Calculated properties

We ran r2SCAN+rVV10 on Mg3ZnSe4 (Pmn21) and found that its bulk modulus is 54 GPa.
When the (110) face of AgCuHgSnTe4 (I-4) is calculated with r2SCAN+rVV10, the surface energy is 0.46 J/m2.